Calculated properties

## orthorhombic Mo-Co-Rh-Cu compound Mo2Co3RhCu2 (space group C222)
DFT-LDA results
remark: doubtful: it includes the strain energy of another functional's geometry
mixing enthalpy with respect to I4/mmm MoRh2Cu and I4/mmm MoCo2Cu: 21.92 meV/atom